Calculations on the indium monovacancy (V_In) in zinc-blende indium arsenide (defect charge of -3) with HSE06 hybrid DFT (remark: from a small supercell, whose images affect the defect strongly; a lower structure may have been missed; this charge state may not be the stable one) yield a distance from the vacant site to As (the 4 nearest As) of 2.30 Å.